Simulation summary

HSE gives CuNbN2 (R-3m) a smallest vertical energy difference, up to 5 eV, between the electron band and the next band near the conduction band edge in HSE06 of 2.38 eV.

HSE gives Ca2SnO4 (No. 55) a smallest vertical energy difference, up to 5 eV, between the electron band and the next band near the conduction band edge in HSE06 of 1.42 eV.

HSE gives CuPt-ordered InGaP2 (carriers: electrons) a smallest vertical energy difference, up to 5 eV, between the electron band and the next band near the conduction band edge in HSE06 of 0.98 eV.

HSE predicts that TlSbO3 (R-3) has a smallest vertical energy difference, up to 5 eV, between the electron band and the next band near the conduction band edge in HSE06 of 1.41 eV.

HSE gives corundum-type Mg4Ta2O9 (P-3c1) a smallest vertical energy difference, up to 5 eV, between the electron band and the next band near the conduction band edge in HSE06 of 0.22 eV.

HSE gives Sr4Al6WO16 (I-43m) a smallest vertical energy difference, up to 5 eV, between the electron band and the next band near the conduction band edge in HSE06 of 0.65 eV.

HSE gives GaAlO3 (Pna21) a smallest vertical energy difference, up to 5 eV, between the electron band and the next band near the conduction band edge in HSE06 of 2.30 eV.

HSE gives GaAlN2 (No. 33) a smallest vertical energy difference, up to 5 eV, between the electron band and the next band near the conduction band edge in HSE06 of 2.20 eV.

HSE gives BaSn(AsO4)2 (C2/m) a smallest vertical energy difference, up to 5 eV, between the electron band and the next band near the conduction band edge in HSE06 of 2.45 eV.

HSE gives YGaN2 (No. 33) a smallest vertical energy difference, up to 5 eV, between the electron band and the next band near the conduction band edge in HSE06 of 0.37 eV.

HSE gives scheelite-type CaMoO4 (I41/a) a smallest vertical energy difference, up to 5 eV, between the electron band and the next band near the conduction band edge in HSE06 of 0.27 eV.

HSE gives LaLuO3 (No. 62) a smallest vertical energy difference, up to 5 eV, between the electron band and the next band near the conduction band edge in HSE06 of 0.01 eV.

HSE gives Be7HgSi8As4P12 (P1) (carriers: electrons) a smallest vertical energy difference, up to 5 eV, between the electron band and the next band near the conduction band edge in HSE06 of 0.02 eV.

HSE predicts that Ca3SbBO3 (No. 194) (carriers: electrons) has a smallest vertical energy difference, up to 5 eV, between the electron band and the next band near the conduction band edge in HSE06 of 0.09 eV.

HSE gives diopside (CaMgSi2O6) a smallest vertical energy difference, up to 5 eV, between the electron band and the next band near the conduction band edge in HSE06 of 1.93 eV.

HSE gives Ba2ZnN2 (No. 139) a smallest vertical energy difference, up to 5 eV, between the electron band and the next band near the conduction band edge in HSE06 of 1.33 eV.

HSE predicts that BeGeN2 (No. 33) has a smallest vertical energy difference, up to 5 eV, between the electron band and the next band near the conduction band edge in HSE06 of 1.28 eV.

HSE predicts that thortveitite-type Sc2Ge2O7 (No. 12) has a smallest vertical energy difference, up to 5 eV, between the electron band and the next band near the conduction band edge in HSE06 of 0.54 eV.

HSE predicts that Zr3O3N2 (Cmcm) has a smallest vertical energy difference, up to 5 eV, between the electron band and the next band near the conduction band edge in HSE06 of 0.00 eV.

HSE predicts that YAlN2 (No. 33) has a smallest vertical energy difference, up to 5 eV, between the electron band and the next band near the conduction band edge in HSE06 of 0.54 eV.

HSE gives Mn24SnSi7O32F16 (No. 8) (carriers: electrons) (remark: without spin-orbit coupling) a smallest vertical energy difference, up to 5 eV, between the electron band and the next band near the conduction band edge in HSE06 of 1.15 eV.

HSE predicts that thoreaulite (SnTa2O6) has a smallest vertical energy difference, up to 5 eV, between the electron band and the next band near the conduction band edge in HSE06 of 0.15 eV.

HSE predicts that GaAl3N4 (No. 8) has a smallest vertical energy difference, up to 5 eV, between the electron band and the next band near the conduction band edge in HSE06 of 1.21 eV.

HSE gives BaTaO2N (No. 123) a smallest vertical energy difference, up to 5 eV, between the electron band and the next band near the conduction band edge in HSE06 of 0.03 eV.

HSE gives Mg3MoO6 (No. 148) (carriers: electrons) a smallest vertical energy difference, up to 5 eV, between the electron band and the next band near the conduction band edge in HSE06 of 0.02 eV.

HSE gives Ca2BiO2(AsO4) (No. 36) a smallest vertical energy difference, up to 5 eV, between the electron band and the next band near the conduction band edge in HSE06 of 0.86 eV.

HSE predicts that YInO3 (P63cm) has a smallest vertical energy difference, up to 5 eV, between the electron band and the next band near the conduction band edge in HSE06 of 0.91 eV.

HSE gives Ca5ZnO6 (No. 12) a smallest vertical energy difference, up to 5 eV, between the electron band and the next band near the conduction band edge in HSE06 of 2.25 eV.

HSE predicts that ScGaO3 (No. 12) has a smallest vertical energy difference, up to 5 eV, between the electron band and the next band near the conduction band edge in HSE06 of 0.68 eV.

HSE gives Sn6GeO8 (No. 216) a smallest vertical energy difference, up to 5 eV, between the electron band and the next band near the conduction band edge in HSE06 of 1.17 eV.

HSE predicts that Nd3GaO6 (No. 36) (remark: without spin-orbit coupling) has a smallest vertical energy difference, up to 5 eV, between the electron band and the next band near the conduction band edge in HSE06 of 0.80 eV.

HSE predicts that Cd2Ga2O5 (No. 160) has a smallest vertical energy difference, up to 5 eV, between the electron band and the next band near the conduction band edge in HSE06 of 2.24 eV.